First-principles data

| compound | space group | system | theory | density of states within about 0.2 eV of the Fermi level [states/eV per atom] |
|---|---|---|---|---|
| SrRhHgGa$_{2}$ | P4/mmm, No. 123 | in the SrCoHgGa$_{2}$ lattice | r²SCAN | 0.480 |